Computed values

DFT-r2SCAN run on CaCuSi in I4₁md finished: formation energy = -0.42 eV/atom
r2SCAN+rVV10 run on Nb₄WSe₁₀ in R3m finished: formation energy = -0.92 eV/atom
r2SCAN+rVV10 run on Fr₂InGaCl₆ in Fm-3m finished: formation energy = -1.74 eV/atom
r2SCAN+rVV10 run on C₂₀H₂₄N₄O₆ in P-1 finished: formation energy = -0.30 eV/atom